Calculated properties

With r²SCAN ΔSCF, we obtain for an O atom (neighbours Zn at 1.96 Å (which has 4 O), In at 2.15 Å (5 O), In at 2.27 Å (6 O), In at 2.33 Å (6 O); 2.14 Å from the defect) at an O vacancy (charge +2; the missing O was bonded to 2 In and 2 Zn; nearest metals Zn at 2.2 Å, In at 2.3 Å, In at 2.5 Å, Zn at 2.5 Å and In at 3.4 Å) in amorphous InGaZnO_x (In/Ga/Zn molar ratio 10/1/1) (remark: not checked against measurements; a learned potential made the glass; without the cell's charged background, about 0.2 eV higher per unit of positive charge) a core-level O 1s binding-energy shift (relative to its element's mean in the defect-free film) of -0.02 eV.

With HSE06 ΔSCF on r²SCAN geometries, we obtain for an O atom (neighbours Ga at 1.81 Å (which has 4 O), In at 2.07 Å (4 O), In at 2.42 Å (6 O); 2.03 Å from the defect) at an O vacancy (charge +2; the missing O was bonded to 1 In and 2 Ga; nearest metals Ga at 2.0 Å, In at 2.4 Å, Ga at 3.0 Å, Ga at 3.1 Å and Ga at 3.2 Å) in amorphous InGaZnO_x (In/Ga/Zn molar ratio 1/2/1) (remark: not checked against measurements; a learned potential made the glass; without the cell's charged background, about 0.2 eV higher per unit of positive charge) a core-level O 1s binding-energy shift (relative to its element's mean in the defect-free film) of -0.30 eV.

Calculations on the La_{Hf}–Mg_{Hf} pair in ordered Hf0.5Zr0.5O2 (Pc) (polar orthorhombic phase, Hf and Zr in alternate (001) planes, charge -1, atom: O with 1 O at 1.51 Å, 1 Mg at 2.00 Å, 1 Zr at 2.23 Å and 1 La at 2.94 Å, 2.0 Å from the defect) with PBEsol ΔSCF on r²SCAN geometries (remark: such values missed their lab check; less sure, as charge may have moved towards the hole) yield a core-level O 1s binding-energy shift (relative to the same site in the perfect crystal) of 2.06 eV and a core-level O 1s binding-energy shift (relative to the mean over O's sites in the perfect crystal) of 1.83 eV.

With LAK ΔSCF on r²SCAN geometries, we obtain for an O atom (neighbours In at 2.06 Å (which has 5 O), Zn at 2.13 Å (5 O), In at 2.15 Å (6 O), In at 2.29 Å (7 O)) in amorphous InGaZnO_x (In/Ga/Zn molar ratio 4/1/1) (defect-free, quenched sample 7) (remark: not checked against measurements; a learned potential made the glass) a core-level O 1s binding-energy shift (relative to its element's mean in the defect-free film) of -0.30 eV.

With r²SCAN ΔSCF, we obtain for Zn_{Cu} in cuprite red copper oxide (charge -1, atom: O with 3 Cu at 1.83 to 1.88 Å and 1 Zn at 1.98 Å, 2.0 Å from the defect) (remark: such values missed their lab check; less sure, as charge may have moved towards the hole) a core-level O 1s binding-energy shift (relative to the perfect crystal) of -1.07 eV and a final-state (screening) part of the O 1s shift (relative to the perfect crystal) of -0.28 eV.

With r²SCAN ΔSCF, we obtain for the O atom (of those within 4 Å) whose 1s level changes most at an O vacancy holding one H (charge -1; with two electrons trapped on metals) in amorphous InGaZnO_x (In/Ga/Zn molar ratio 4/2/3) (remark: not checked against measurements; a learned potential made the glass; without the cell's charged background, about 0.2 eV higher per unit of positive charge; most sites may ionize in a larger cell; some sites include a lasting rearrangement of the glass; most sites are probably less stable than at charge +1) a core-level O 1s binding-energy shift (relative to its element's mean in the defect-free film, mean over 23 sites) of -0.48 eV, a core-level O 1s binding-energy shift (relative to its element's mean in the defect-free film, lowest of 23 sites) of -1.69 eV, a core-level O 1s binding-energy shift (relative to its element's mean in the defect-free film, highest of 23 sites) of 0.60 eV, a core-level O 1s binding-energy shift (relative to its element's mean in the defect-free film, mean over the 3 sites where it's bonded to 2 In, 1 Ga and 1 Zn) of -0.20 eV, a core-level O 1s binding-energy shift (relative to its element's mean in the defect-free film, mean over the 5 sites where it's bonded to 3 In) of -0.94 eV and a core-level O 1s binding-energy shift (relative to its element's mean in the defect-free film, mean over the 3 sites where it's bonded to 1 In, 1 Ga and 1 Zn) of -0.48 eV.

With HSE06 ΔSCF on r²SCAN geometries, we obtain for an O atom (neighbours In at 2.09 Å (which has 6 O), In at 2.12 Å (5 O), In at 2.23 Å (5 O), In at 2.53 Å (5 O); 2.55 Å from the defect) at interstitial H (charge -1; as H on metal; nearest metals In at 1.8 Å, In at 2.0 Å, Ga at 3.2 Å, Zn at 3.3 Å and Ga at 3.5 Å) in amorphous InGaZnO_x (In/Ga/Zn molar ratio 3/1/1) (remark: not checked against measurements; a learned potential made the glass; usually not the lowest form at this charge; without the cell's charged background, about 0.2 eV higher per unit of positive charge) a core-level O 1s binding-energy shift (relative to its element's mean in the defect-free film) of -0.65 eV.

With HSE06 ΔSCF on r²SCAN geometries, we obtain for an O atom (neighbours Zn at 1.97 Å (which has 4 O), In at 2.07 Å (6 O), Zn at 2.08 Å (4 O), In at 2.31 Å (6 O)) in amorphous In-Zn oxide (In:Zn = 1:1) (defect-free, quenched sample 5) (remark: not checked against measurements; a learned potential made the glass) a core-level O 1s binding-energy shift (relative to its element's mean in the defect-free film) of -0.03 eV.

With HSE06 ΔSCF on r²SCAN geometries, we obtain for an O atom (of a hydroxyl; neighbours Ga at 1.87 Å (which has 4 O), Zn at 2.10 Å (4 O); H at 0.961 Å; 0.96 Å from the defect) at interstitial H (charge -1; as a hydroxyl; nearest metals Ga at 2.4 Å, Ga at 2.6 Å, Zn at 2.7 Å, Ga at 2.8 Å and Ga at 2.8 Å) in a-GaZnO (Ga:Zn = 1:1) (remark: a learned potential made the glass; metals trap two of the electrons; without the cell's charged background, about 0.2 eV higher per unit of positive charge) a core-level O 1s binding-energy shift (relative to its element's mean in the defect-free film) of 1.43 eV.

With HSE06 ΔSCF on r²SCAN+rVV10 geometries, we obtain for an O atom (in CH3O3Zn; bonded to O and Zn; accepting an H bond from O) of the adsorbed product of the step O-ZnMe* + O3 → O-Zn(OOOMe)* (earlier: ZnMe2 binds at O-H and loses Me as CH4) on OH-terminated α-cristobalite SiO2(101) bearing 4.9 single Si–OH groups per square nanometer (coverage 0.61 per nm²) (remark: not checked against measurements; the product may have lower forms; less sure, as electrons probably drifted into a level that the hole pulls down) a core-level O 1s binding-energy shift (relative to O bonded to O in gaseous O3) of -3.71 eV.

With r²SCAN ΔSCF, we obtain for an O atom (neighbours Ga at 1.82 Å (which has 4 O), Ga at 2.00 Å (4 O), In at 2.16 Å (6 O), In at 2.31 Å (6 O); 2.33 Å from the defect) at an O vacancy holding one H (charge +1; as H on metal; the missing O was bonded to 1 In and 2 Ga; nearest metals Ga at 1.9 Å, In at 2.2 Å, Ga at 2.4 Å, Ga at 2.9 Å and Ga at 3.5 Å) in a-InGaO (In:Ga = 1:1) (remark: not checked against measurements; a learned potential made the glass; without the cell's charged background, about 0.2 eV higher per unit of positive charge) a core-level O 1s binding-energy shift (relative to its element's mean in the defect-free film) of 0.71 eV.

Calculations on the La_{Hf}–Vac_{O} pair in hafnium(IV) silicate (I4_1/amd) (charge -1, atom: O with 1 Si at 1.60 Å, 1 Hf at 2.16 Å and 1 La at 2.35 Å, 2.4 Å from the defect) with PBEsol ΔSCF on r²SCAN geometries (remark: such values missed their lab check) yield a core-level O 1s binding-energy shift (relative to the perfect crystal) of -0.71 eV.

Calculations on the N_{O}–Ti_{In} pair in bixbyite diindium trioxide (charge +2, on the In site with 6 O at 2.13 to 2.23 Å, atom: O with 1 N at 1.51 Å, 1 Ti at 1.99 Å and 2 In at 2.46 to 2.48 Å, 1.5 Å from the defect) with r²SCAN ΔSCF (remark: such values missed their lab check) yield a core-level O 1s binding-energy shift (relative to the perfect crystal) of 2.55 eV, an initial-state part of the O 1s shift (relative to the perfect crystal) of 2.59 eV and a final-state (screening) part of the O 1s shift (relative to the perfect crystal) of -0.04 eV.

With LAK ΔSCF on r²SCAN geometries, we obtain for an O atom (bonded to 1 Ti at 1.87 Å and 2 Hf at 2.07 to 2.27 Å; 2.0 Å from the defect's centre; 2.1 Å into the monoclinic HfO2(010) from the electrode's outer plane) at a Ti vacancy (in the electrode's outer plane) in a stack of monoclinic HfO2(010) sandwiched between TiN(001) electrodes with an excess of 3.7 O atoms/nm² (remark: atoms' shifts narrowly missed their lab check; one small model of the interface; includes a wider rearrangement of the stack; atoms move off their sites) a core-level O 1s binding-energy shift (relative to the same atom without the defect) of 0.50 eV.

With PBEsol ΔSCF on r²SCAN+rVV10 geometries, we obtain for a surface O atom (bonded to 4 La; 3.4 Å below the adsorbate-free surface's top heavy atom) beside reacted SiCl4 (split into Cl3Si (on O) and Cl (on La)) on hydroxylated (0001) slab of hexagonal La2O3 (OH coverage: 10.0 nm⁻²) (coverage 0.83 per nm²) (remark: its lab check passed, but had no case like this; one of several forms of this termination; the surface is metastable, as it has a lower form; the substrate's O line converged slowly; other products may be lower; a little less sure, as it converged slowly) a core-level O 1s binding-energy shift (relative to the substrate's own line) of -0.48 eV.

With LAK ΔSCF on r²SCAN geometries, we obtain for an O atom (of a hydroxyl; neighbours Ga at 1.86 Å (which has 5 O), Ga at 1.94 Å (5 O); H at 0.997 Å; 1.0 Å from the defect) at interstitial H (charge +1; as a hydroxyl; nearest metals Ga at 2.3 Å, Ga at 2.3 Å, Ga at 2.5 Å, Ga at 3.3 Å and Ga at 3.3 Å) in amorphous Ga-Zn oxide (Ga:Zn = 5:1) (remark: a learned potential made the glass; without the cell's charged background, about 0.2 eV higher per unit of positive charge) a core-level O 1s binding-energy shift (relative to its element's mean in the defect-free film) of 1.23 eV.

With RPBE ΔSCF on r²SCAN+rVV10 geometries, we obtain for an O atom (bonded to C; O-C 1.14 Å; one of 3 alike) of intact adsorbed Mo(CO)6 on adsorbate-free Pd(111) (coverage 0.95 per nm²) (remark: not checked against measurements; at best metastable, as a reacted form is lower; a charge-transfer final state, so the main line may lie higher) a core-level O 1s binding-energy shift (relative to O bonded to C in gaseous hexacarbonylmolybdenum, after adding the adsorbate-free surface's work function) of -2.16 eV.

Calculations on an O atom (of a hydroxyl; neighbours In at 2.28 Å (which has 6 O), In at 2.36 Å (6 O), In at 2.53 Å (4 O); H at 0.995 Å; 0.99 Å from the defect) at interstitial H (charge -1; as a hydroxyl; nearest metals In at 2.4 Å, In at 2.7 Å, In at 2.7 Å, In at 2.8 Å and Zn at 2.8 Å) in a-InZnO (In:Zn = 2:1) with HSE06 ΔSCF on r²SCAN geometries (remark: a learned potential made the glass; the structure isn't a minimum in HSE06; it may ionize in a larger cell; metals trap two of the electrons, and in HSE06 such forms are almost never as stable as charge +1; without the cell's charged background, about 0.2 eV higher per unit of positive charge) yield a core-level O 1s binding-energy shift (relative to its element's mean in the defect-free film) of 0.51 eV.

Calculations on an O atom (neighbours Ga at 1.85 Å (which has 4 O), Ga at 1.86 Å (4 O), In at 2.18 Å (6 O)) in amorphous In-Ga oxide (In:Ga = 1:5) (defect-free, quenched sample 6) with LAK ΔSCF on r²SCAN geometries (remark: not checked against measurements; a learned potential made the glass) yield a core-level O 1s binding-energy shift (relative to its element's mean in the defect-free film) of -0.35 eV.

With r²SCAN ΔSCF on r²SCAN+rVV10 geometries, we obtain for an O atom (bonded to H and O; donating an H bond to O) of intact adsorbed H2O2 on monoclinic ZrO2(-111) hydroxylated to 4.5 bridged OH groups/nm² (coverage 0.75 per nm²) (remark: not checked against measurements; at best metastable, as a reacted form is lower; a bond of the surface opens; less sure, as electrons probably drifted into a level that the hole pulls down) a core-level O 1s binding-energy shift (relative to O bonded to H and O in gaseous H2O2) of -3.09 eV and a final-state (screening) part of the O 1s shift (relative to O bonded to H and O in gaseous H2O2) of -2.44 eV.

With r²SCAN ΔSCF on r²SCAN+rVV10 geometries, we obtain for an O atom (bonded to C, and to Si of the surface; accepting an H bond from O) of intact adsorbed acetylacetone (enol) on bare Si(111), with adatoms and rest atoms (2×2) (coverage 0.65 per nm²) (remark: not checked against measurements; the real surface's full reconstruction is left out; at best metastable, as a reacted form is lower) a core-level O 1s binding-energy shift (relative to O bonded to C in gaseous Hacac) of -0.47 eV, an initial-state part of the O 1s shift (relative to O bonded to C in gaseous Hacac) of 1.56 eV and a final-state (screening) part of the O 1s shift (relative to O bonded to C in gaseous Hacac) of -2.03 eV.

With LAK ΔSCF on r²SCAN geometries, we obtain for an O atom (neighbours Ga at 1.88 Å (which has 4 O), Ga at 1.88 Å (4 O), Zn at 1.95 Å (4 O)) in amorphous Ga-Zn oxide (Ga:Zn = 1:2) (defect-free, quenched sample 5) (remark: not checked against measurements; a learned potential made the glass) a core-level O 1s binding-energy shift (relative to its element's mean in the defect-free film) of 0.17 eV.

With LAK ΔSCF on r²SCAN geometries, we obtain for an O atom (neighbours Ga at 1.84 Å (which has 4 O), Ga at 2.06 Å (5 O), In at 2.38 Å (6 O), In at 2.45 Å (6 O); 2.3 Å from the defect) at an O vacancy with one H 5.5 Å away (charge +1; as H on metal; the missing O was bonded to 1 In and 2 Ga; the metals nearest to the vacant site are Ga at 1.8 Å, Ga at 2.1 Å, In at 2.3 Å, Ga at 2.8 Å and Ga at 3.3 Å) in amorphous InGaZnO_x (In/Ga/Zn molar ratio 2/3/1) (remark: not checked against measurements; a learned potential made the glass; without the cell's charged background, about 0.2 eV higher per unit of positive charge) a core-level O 1s binding-energy shift (relative to its element's mean in the defect-free film) of -0.01 eV.

With PBEsol ΔSCF on r²SCAN+rVV10 geometries, we obtain for an O atom (in C10H14InO4; bonded to C and In; one of 4 alike) of the adsorbed product of the step O-H* + In(acac)3 → O-In(acac)2* + Hacac on hydroxylated (0001) slab of wurtzite ZnO (bridging OH: 5.6 nm⁻²) (coverage 0.92 per nm²) (remark: not checked against measurements; the slab has an unscreened polarization field; the product may have lower forms) a core-level O 1s binding-energy shift (relative to O bonded to C and In in gaseous In(acac)3) of -1.62 eV.

Calculations on an O atom (bonded to 1 Si at 1.66 Å and 1 As at 1.80 Å with an angle of 115°; bonded to the added As; 1.0 Å into the amorphous Si3N4 from the interface) at a Si dangling bond (backed by two N and one O) with As in place of the Si (charge 0; 0.4 Å into the amorphous Si3N4 from the interface) in a stack of SiO2 with an underlying Si3N4 layer with r²SCAN ΔSCF on HSE06 geometries (remark: atoms' shifts narrowly missed their lab check; one small model of the interface; includes this model's interface dipole) yield a core-level O 1s binding-energy shift (relative to the mean line inside the amorphous SiO2 without the defect) of -1.19 eV.

Calculations on an O atom (bonded to 2 Si at 1.62 to 1.65 Å with an angle of 132°; 3.1 Å from the defect's centre; 1.5 Å into the amorphous SiO2 from the interface) at a Si dangling bond (backed by two Si and one Ge, a centre of the Pb family) (charge 0; spin moment 1 μB; 0.9 Å into the Si0.5Ge0.5 from the interface) in a stack of SiO2 on Si0.5Ge0.5(001) biaxially strained to the Si lattice constant with r²SCAN ΔSCF on HSE06 geometries (remark: atoms' shifts narrowly missed their lab check; one small model of the interface; the alloy is an ordered stand-in; the mean of any spin-split line) yield a core-level O 1s binding-energy shift (relative to the mean line inside the amorphous SiO2 without the defect) of -0.92 eV.

With PBEsol ΔSCF on HSE06 geometries, we obtain for an O atom (bonded to 1 H at 0.97 Å and 1 Ga at 1.88 Å with an angle of 107°; bonded to the added H; 6.2 Å into the amorphous InGa3Zn2O8 from the interface) at an O vacancy with added 2 H (charge +4; 6.2 Å into the amorphous InGa3Zn2O8 from the interface) in a stack of amorphous HfO2 on an amorphous InGa3Zn2O8 substrate (remark: atoms' shifts narrowly missed their lab check; one small model of the interface; includes a wider rearrangement of the stack; atoms move off their sites; the passivant doesn't stay bonded at the defect) a core-level O 1s binding-energy shift (relative to the mean line inside the amorphous InGa3Zn2O8 without the defect) of 1.01 eV, an initial-state part of the O 1s shift (relative to the mean line inside the amorphous InGa3Zn2O8 without the defect) of 0.48 eV and a final-state (screening) part of the O 1s shift (relative to the mean line inside the amorphous InGa3Zn2O8 without the defect) of 0.53 eV.

With PBEsol ΔSCF on r²SCAN geometries, we obtain for the Mg_{Sc}–H_{i} pair in C-type scandium sesquioxide (charge 0, on the Sc site with 6 O at 2.08 to 2.16 Å, atom: O with 1 H at 1.02 Å, 1 Mg at 2.19 Å, 3 Sc at 2.21 to 2.36 Å and 1 O at 2.55 Å, 1.0 Å from the defect) (remark: such values missed their lab check) a core-level O 1s binding-energy shift (relative to the perfect crystal) of 1.59 eV.

Calculations on an O atom (bonded to 3 Si at 1.75 to 1.87 Å; 1.7 Å from the defect's centre; 4.4 Å into the amorphous SiO2 from the interface) at an O vacancy (charge +2; 5.7 Å into the amorphous SiO2 from the interface) in a stack of orthorhombic Hf0.5Zr0.5O2(100)/amorphous SiO2 stack with PBEsol ΔSCF on HSE06 geometries (remark: atoms' shifts narrowly missed their lab check; one small model of the interface; the alloy is an ordered stand-in; includes a wider rearrangement of the stack; includes this model's interface dipole) yield a core-level O 1s binding-energy shift (relative to the mean line inside the orthorhombic Hf0.5Zr0.5O2 without the defect) of 4.20 eV, an initial-state part of the O 1s shift (relative to the mean line inside the orthorhombic Hf0.5Zr0.5O2 without the defect) of 2.98 eV and a final-state (screening) part of the O 1s shift (relative to the mean line inside the orthorhombic Hf0.5Zr0.5O2 without the defect) of 1.22 eV.

With PBEsol ΔSCF on r²SCAN+rVV10 geometries, we obtain for an O atom (bonded to C and Hf) of intact adsorbed Hf(OEt)4 on adsorbate-free Mo(110) (coverage 0.65 per nm²) (remark: not checked against measurements) a core-level O 1s binding-energy shift (relative to O bonded to C and Hf in gaseous Hf(OEt)4, a mean over 4 such atoms, after adding the adsorbate-free surface's work function) of -0.52 eV.

Calculations on an O atom (neighbours Zn at 1.92 Å (which has 3 O), In at 2.10 Å (5 O), Zn at 2.11 Å (5 O), In at 2.19 Å (5 O); 2.94 Å from the defect) at an O vacancy holding one H (charge +1; as H on metal; the missing O was bonded to 1 In and 3 Zn; nearest metals Zn at 1.9 Å, Zn at 1.9 Å, In at 2.4 Å, Zn at 2.8 Å and In at 3.0 Å) in a-InZnO (In:Zn = 1:2) with LAK ΔSCF on r²SCAN geometries (remark: not checked against measurements; a learned potential made the glass; includes a lasting rearrangement of the glass; without the cell's charged background, about 0.2 eV higher per unit of positive charge) yield a core-level O 1s binding-energy shift (relative to its element's mean in the defect-free film) of 0.12 eV.

Calculations on an O atom (neighbours Zn at 1.96 Å (which has 4 O), Zn at 2.01 Å (4 O), Zn at 2.04 Å (4 O), In at 2.17 Å (3 O); 2.91 Å from the defect) at an O vacancy (charge 0; the missing O was bonded to 2 In and 2 Zn; nearest metals In at 1.7 Å, Zn at 1.9 Å, Zn at 2.1 Å, In at 2.9 Å and Zn at 3.2 Å) in a-InZnO (In:Zn = 1:5) with LAK ΔSCF on r²SCAN geometries (remark: not checked against measurements; a learned potential made the glass; it may ionize in a larger cell) yield a core-level O 1s binding-energy shift (relative to its element's mean in the defect-free film) of -0.40 eV.